Ba2TiFeO6 (P4/mmm) / PBE / density of electronic states g(E) within roughly 0.2 eV on either side of the Fermi level: 0.175 states/eV per atom / degree of spin polarisation around EF: -42.48 % / maximum spin magnetic moment on a single atom: 2.775 Bohr magnetons
CsKMoF6 (F-43m) / PBE / density of electronic states g(E) within roughly 0.2 eV on either side of the Fermi level: 0.819 states/eV per atom / degree of spin polarisation around EF: 100 % / maximum spin magnetic moment on a single atom: 1.038 Bohr magnetons
PdNi2 (P-3m1) / TPSS / density of electronic states g(E) within roughly 0.2 eV on either side of the Fermi level: 1.528 states/eV per atom / avg. Fermi velocity vF: 2.679 10⁵ m/s / degree of spin polarisation around EF: -77.07 % / maximum spin magnetic moment on a single atom: 0.769 Bohr magnetons
1T-niobium disulfide / PBEsol / density of electronic states g(E) within roughly 0.2 eV on either side of the Fermi level: 0.541 states/eV per atom / avg. Fermi velocity vF: 4.871 10⁵ m/s
HfTiCN (P3m1), on the lattice of HfZrCN / WC / density of electronic states g(E) within roughly 0.2 eV on either side of the Fermi level: 0.442 states/eV per atom / avg. Fermi velocity vF: 3.624 10⁵ m/s
Sr2FeBiO6 (Fm-3m) / r2SCAN (remark: not the ground state; doubtful) / density of electronic states g(E) within roughly 0.2 eV on either side of the Fermi level: 0.128 states/eV per atom / degree of spin polarisation around EF: 36.77 %
IrWO5 (Amm2), +0.8% biaxial strain in the (001) plane / PBEsol / density of electronic states g(E) within roughly 0.2 eV on either side of the Fermi level: 0.269 states/eV per atom / E(ε) − E(0): 3.115 meV atom⁻¹ / half-trace of the in-plane stress tensor (compression negative): 4.763 GPa
Zr2GeO3 (P-6m2) / PBE / density of electronic states g(E) within roughly 0.2 eV on either side of the Fermi level: 0.521 states/eV per atom